Simulation summary

1. reaction Ni(EtCp)* → Ni* + (EtCp)* on Ni/Si-terminated NiSi(111): optB88-vdW//rev-vdW-DF2 (remark: the same calculation in rev-vdW-DF2 missed its lab check; the saddle has no imaginary mode on a rigid slab; DFT didn't follow the whole path) activation energy (E$_a$) relative to the adsorbed reactant state 1.01 eV
2. reaction Ru(cymene)(tmm)* → Ru(cymene)* + tmm* on Ru(0001) precovered with 10.1 H per nm², 1.59 nm² cell, cymene: p-cymene, tmm: trimethylenemethane: optB88-vdW//rev-vdW-DF2 (remark: the same calculation in rev-vdW-DF2 missed its lab check on clean surfaces' barriers; the search may have missed a lower arrangement of the layer; the path may rise further; only an estimate, as no saddle converged) activation energy (E$_a$) relative to the adsorbed reactant state 0.07 eV
3. dissociation of adsorbed BBB into adsorbed B2 and an adsorbed B atom on Ni-terminated δ-Ni$_2$Si(100) (axes b < a < c): rev-vdW-DF2 (remark: this method missed its lab check; the saddle has no imaginary mode on a rigid slab; the surface itself rearranges) activation energy (E$_a$) relative to the adsorbed reactant state 0.68 eV
4. the reaction SiI2OC(CH3)(CHC(CH3)(O))* → acac* + SiI2* on Si-terminated IrSi(011) (axes b < a < c), acac: acetylacetonate: RPBE//rev-vdW-DF2 activation energy (E$_a$) relative to the adsorbed reactant state 0.81 eV
5. reaction Mo(C6H6)2* → Mo(cyclo[CCHCHCHCHCH])(C6H6)* + H* on Si-terminated hexagonal MoSi2(10-11): RPBE//rev-vdW-DF2 activation energy (E$_a$) relative to the adsorbed reactant state 1.83 eV, saddle-point energy with respect to the gaseous reactant 1.60 eV
6. CH$_2$NH* → CH$_2$* + NH* on Mo(111): RPBE//rev-vdW-DF2 activation energy (E$_a$) relative to the adsorbed reactant state 1.04 eV, saddle-point energy with respect to the gaseous reactant -0.56 eV
7. CCCC(ads) → 2 C2(ads) on Al$_3$Ti(110) with Al termination: rev-vdW-DF2 (remark: this method missed its lab check) activation energy (E$_a$) relative to the adsorbed reactant state 0.86 eV
8. the reaction SiBrCH3* → SiCH3* + Br* on Si-terminated C54-TiSi2(111): rev-vdW-DF2 (remark: this method missed its lab check) activation energy (E$_a$) relative to the adsorbed reactant state 0.38 eV
9. the reaction BF* → B* + F* on Rh(211): RPBE//rev-vdW-DF2 activation energy (E$_a$) relative to the adsorbed reactant state 1.67 eV
10. the reaction Me-amd* → CH3CNCH3* + CH3N* on Al-terminated θ-CuAl2(001), Me-amd: N,N'-dimethylacetamidinate: RPBE//rev-vdW-DF2 activation energy (E$_a$) relative to the adsorbed reactant state 0.72 eV
11. SiHCl$_2$* ⟶ SiCl$_2$* + H* at the Si-terminated (011) facet of PtSi (lattice constants b < a < c): RPBE//rev-vdW-DF2 activation energy (E$_a$) relative to the adsorbed reactant state 0.78 eV
12. Al(N(CH$_3$)$_2$)3F* → Al(N(CH$_3$)$_2$)2F* + N(CH$_3$)$_2$* on the Al-terminated RuAl(100) surface: optB88-vdW//rev-vdW-DF2 (remark: the same calculation in rev-vdW-DF2 missed its lab check) activation energy (E$_a$) relative to the adsorbed reactant state 0.55 eV
13. the reaction dmap* → CH3N(CH3)CH2C(CH3)O* + H* on Ni(111), dmap: 1-dimethylamino-2-propoxide: r²SCAN+rVV10//rev-vdW-DF2 (remark: the same calculation in rev-vdW-DF2 missed its lab check) activation energy (E$_a$) relative to the adsorbed reactant state 1.00 eV
14. dissociation of cyclo[C(CH$_2$)CCHCHCH]* into cyclo[C(CH$_2$)CCCHCH]* and H* on Sc/Si-terminated ScSi(010) (c < a < b setting): RPBE//rev-vdW-DF2 activation energy (E$_a$) relative to the adsorbed reactant state 1.66 eV
15. reaction Ir(C2H4)2(acac)* → Ir(CH3C(O)CC(CH3)O)(C2H4)2* + H* on Ir(211), acac: acetylacetonate: optB88-vdW//rev-vdW-DF2 (remark: the same calculation in rev-vdW-DF2 missed its lab check; it probably has a faster way to split) activation energy (E$_a$) relative to the adsorbed reactant state 0.80 eV, saddle-point energy with respect to the gaseous reactant -2.30 eV
16. bond scission of adsorbed CH$_3$C(CH)OH that gives CH$_2$C(CH)OH* and H* on platinum (111): r²SCAN+rVV10//rev-vdW-DF2 (remark: the same calculation in rev-vdW-DF2 missed its lab check) activation energy (E$_a$) relative to the adsorbed reactant state 0.84 eV
17. CH$_3$C(CH$_2$)(CH$_3$)N* → CH$_3$C(CH$_2$)CH$_3$* + N* on the Si-terminated Mo$_3$Si(110) surface: RPBE//rev-vdW-DF2 activation energy (E$_a$) relative to the adsorbed reactant state 0.87 eV
18. the reaction Ti(N(CH3)2)2(C2H4)Cl* → Ti(N(CH3)2)2Cl* + C2H4* on Al-terminated γ-TiAl(110): optB88-vdW//rev-vdW-DF2 (remark: the same calculation in rev-vdW-DF2 missed its lab check; the program warned about an electronic state) activation energy (E$_a$) relative to the adsorbed reactant state 0.60 eV
19. CHCHCCHC* → CHCCHC* + CH* on Co(0001): rev-vdW-DF2 (remark: this method missed its lab check) activation energy (E$_a$) relative to the adsorbed reactant state 1.13 eV
20. bond scission of adsorbed CH$_3$CH$_2$CH$_2$ that gives CH$_3$CHCH$_2$* and H* on copper (111): RPBE//rev-vdW-DF2 activation energy (E$_a$) relative to the adsorbed reactant state 0.86 eV
21. the reaction CH3CHCH2* → CH3CCH2* + H* on N/Ti-terminated TiN(100): r²SCAN+rVV10//rev-vdW-DF2 (remark: the same calculation in rev-vdW-DF2 missed its lab check) activation energy (E$_a$) relative to the adsorbed reactant state 1.49 eV, saddle-point energy with respect to the gaseous reactant 0.84 eV
22. the reaction CH2CCHC* → CHCCHC* + H* on Al/Ir-terminated IrAl(110): rev-vdW-DF2 (remark: this method missed its lab check) activation energy (E$_a$) relative to the adsorbed reactant state 0.73 eV
23. the reaction CH2OH* → CH2* + OH* on Si-terminated NbSi2(10-12): optB88-vdW//rev-vdW-DF2 (remark: the same calculation in rev-vdW-DF2 missed its lab check) activation energy (E$_a$) relative to the adsorbed reactant state 0.79 eV
24. the reaction CH3CH2CH2* → CH3CHCH2* + H* on Al/Co-terminated CoAl(110): RPBE//rev-vdW-DF2 activation energy (E$_a$) relative to the adsorbed reactant state 0.33 eV